Calculated properties

According to HSE06 on r2SCAN geometries, an In atom (neighbours O at 2.07, 2.13, 2.14, 2.24 and 2.27 Å; nearest metal Ga at 3.02 Å; 7.21 Å from the defect) at an O vacancy holding one H (charge 0; as H on metal; the missing O was bonded to 1 In and 2 Ga; nearest metals Ga at 1.7 Å, In at 2.3 Å, Ga at 2.5 Å, Ga at 3.5 Å and Zn at 3.6 Å) in low-density a-InGaZnO<sub>4</sub> model with ρ = 5.53 g·cm⁻³ (remark: not checked against measurements; a learned potential made the glass; it may ionize in a larger cell; this method's Ga and In couplings were 30 to 70% too small in two measured radicals; the isotropic part lacks core polarization; this form is never the stable one in HSE06) has an a<sub>iso</sub>(¹¹⁵In) of 118 MHz, a ¹¹⁵In hyperfine interaction along the principal axis of weakest coupling of 117 MHz, a ¹¹⁵In hyperfine coupling tensor principal component (intermediate in magnitude) of 117 MHz and a ¹¹⁵In hyperfine interaction along the principal axis of strongest coupling of 121 MHz.
According to DFT (r2SCAN), an In atom (neighbours O at 2.12, 2.13, 2.17, 2.27 and 2.34 Å; nearest metal Ga at 3.02 Å; 2.17 Å from the defect) with the most spin in its sphere at an O vacancy (charge +1; the missing O was bonded to 2 In and 2 Zn; nearest metals Zn at 1.8 Å, In at 2.2 Å, In at 2.5 Å, Zn at 2.6 Å and Ga at 3.3 Å) in a-In–Ga–Zn–O with cation ratio In:Ga:Zn = 1:1:2 (remark: not checked against measurements; a learned potential made the glass; this method's Ga and In couplings were 30 to 70% too small in two measured radicals; the isotropic part lacks core polarization; this form is never the stable one in HSE06) has an a<sub>iso</sub>(¹¹⁵In) of 1260 MHz, a ¹¹⁵In hyperfine interaction along the principal axis of weakest coupling of 1211 MHz, a ¹¹⁵In hyperfine coupling tensor principal component (intermediate in magnitude) of 1213 MHz and a ¹¹⁵In hyperfine interaction along the principal axis of strongest coupling of 1357 MHz.
According to LAK on r2SCAN geometries, an In atom (neighbours O at 2.06, 2.08, 2.16, 2.18 and 2.25 Å; nearest metal In at 3.09 Å; 2.36 Å from the defect) at an O vacancy (charge +1; the missing O was bonded to 2 In, 1 Ga and 1 Zn; nearest metals Ga at 1.9 Å, In at 2.4 Å, In at 2.5 Å, Zn at 2.5 Å and In at 3.6 Å) in a-In–Ga–Zn–O with cation ratio In:Ga:Zn = 3:1:1 (remark: not checked against measurements; a learned potential made the glass; it may ionize in a larger cell; the isotropic part lacks core polarization; this form is never the stable one in HSE06) has an a<sub>iso</sub>(¹¹⁵In) of 238 MHz, a ¹¹⁵In hyperfine interaction along the principal axis of weakest coupling of 228 MHz, a ¹¹⁵In hyperfine coupling tensor principal component (intermediate in magnitude) of 228 MHz and a ¹¹⁵In hyperfine interaction along the principal axis of strongest coupling of 257 MHz.
At the LAK on r2SCAN geometries level, an In atom (neighbours O at 2.04, 2.09, 2.11, 2.26 and 2.28 Å; nearest metal Zn at 3.05 Å; 4.78 Å from the defect) at an O vacancy holding two H (charge +1; as two H on metals; the missing O was bonded to 4 Zn; nearest metals Zn at 1.8 Å, Zn at 1.9 Å, Zn at 2.3 Å, Zn at 2.4 Å and Zn at 3.1 Å) in amorphous indium zinc oxide with an atomic In:Zn ratio of 1:5 (remark: a learned potential made the glass; the structure isn't a minimum in HSE06; the isotropic part lacks core polarization; this form is never the stable one in HSE06) shows an a<sub>iso</sub>(¹¹⁵In) of -37.9 MHz, a ¹¹⁵In hyperfine interaction along the principal axis of weakest coupling of -36.0 MHz, a ¹¹⁵In hyperfine coupling tensor principal component (intermediate in magnitude) of -38.5 MHz and a ¹¹⁵In hyperfine interaction along the principal axis of strongest coupling of -39.2 MHz.
According to DFT (r2SCAN), an In atom (neighbours O at 2.04, 2.06, 2.06, 2.13 and 2.64 Å; nearest metal Zn at 2.81 Å; 4.97 Å from the defect) at an O vacancy (charge +1; the missing O was bonded to 2 In and 1 Ga; nearest metals Ga at 1.8 Å, In at 2.5 Å, In at 2.5 Å, Zn at 2.9 Å and Ga at 3.0 Å) in a-In–Ga–Zn–O with cation ratio In:Ga:Zn = 2:3:1 (remark: not checked against measurements; a learned potential made the glass; it may ionize in a larger cell; this method's Ga and In couplings were 30 to 70% too small in two measured radicals; the isotropic part lacks core polarization; this form is never the stable one in HSE06) has an a<sub>iso</sub>(¹¹⁵In) of 306 MHz, a ¹¹⁵In hyperfine interaction along the principal axis of weakest coupling of 300 MHz, a ¹¹⁵In hyperfine coupling tensor principal component (intermediate in magnitude) of 301 MHz and a ¹¹⁵In hyperfine interaction along the principal axis of strongest coupling of 316 MHz.